First-principles data

compound & space group & system & theory & remark & highest phonon wavenumber at q = 0 (without LO–TO splitting) [cm^-1] \\
\hline
YLa₂O₃ & No. 164 & ε_biax = -2.4% in the (0001) plane & DFT (r2SCAN) & without LO-TO splitting & 403 \\